According to r2SCAN+rVV10, W_Ti at the 180° (100) domain wall in tetragonal BaTiO3 (with a and b clamped to SrTiO3, charge +2, defect at (0.5, 0.5, 0.5) of the non-polar parent's cell, one defect per 65 Å² of wall, wall moving held flat) (remark: not checked against measurements) has a barrier to domain-wall motion in the defect-free reference, same wall area of 0.296 eV.
At the LDA on r2SCAN+rVV10 geometries level, Ca-for-Al substitution at the (11-20) 180° domain wall of wurtzite-structure AlN (the armchair inversion boundary, charge -1, one defect per 107 Å² of wall, wall moving held flat) (remark: not checked against measurements) shows a barrier to domain-wall motion in the defect-free reference, same wall area of 1.946 eV.
According to HSE06 on r2SCAN+rVV10 geometries, carbon substituted on the oxygen site at the 180° domain wall on (010) in ferroelectric Pca2_1 Hf0.5Zr0.5O2 (with the tetragonal pattern reversed and the polar layers in register, which is locally Pbca, cations ordered in planes that alternate along c, charge -2, defect at (0.25, 0.75, 0.25) of the non-polar parent's cell, 3-fold O site, one defect per 53 Å² of wall, wall moving with oxygen crossing the cation plane) (remark: not checked against measurements) has a barrier to domain-wall motion in the defect-free reference, same wall area of 0.849 eV.
According to PBEsol on r2SCAN+rVV10 geometries, an La_Hf + V_O complex at the (010)-plane 180° domain wall in Pca2₁ orthorhombic HfO2 (with the tetragonal pattern reversed and the polar layers in register, which is locally Pbca, charge +1, defect at (0, 0, 0) and (-0.25, -0.25, -0.25) of the non-polar parent's cell, 3-fold O site, one defect per 53 Å² of wall, wall moving with oxygen crossing the cation plane) (remark: not checked against measurements) has a barrier to domain-wall motion in the defect-free reference, same wall area of 0.806 eV.